crystal, space group, system, theory, remark, net moment [μB/atom]
NaDySSe, "R3m, #160", -, TASK, -, 1.25
Co2BO3F, "R-3c, #167", -, HSE06 hybrid DFT, not the ground state, 0.86
NbV2S2Se4, "P3m1, #156", spins alternating (11-20) planes, rev-vdW-DF2, doubtful, 0.00
MnRh4Au, P-1, -, HSE06 hybrid DFT, -, 0.66
V2TeSe6, "P-31m, #162", on the lattice of Sn2TeSe6, DFT-LDA, -, 0.23
Mn3Si, "Pm-3n, #223", at 8 GPa, HISS, -, 3.02
BaVI4, "P2/m, #10", -, r²SCAN+D3(BJ), -, 0.50
Li9Mg2CoO3, "P-3m1, #164", -, DFT (PBEsol), -, 0.06
FeRu2Co2Pt4, "Cm, #8", -, r2SCAN meta-GGA, -, 1.18
ZrCo5, "Cmmm, #65", -, r2SCAN meta-GGA, -, 1.16
Co2Pt, "C2/m, #12", spins parallel, DFT-LDA, -, 1.25
PtCuF4, "Immm, #71", -, r²SCAN+D3(BJ), -, 0.11